Simulation summary

Ba2Cu2HfSeS4 [C2/m] by HSE06 → calculated E_gap 0.88 eV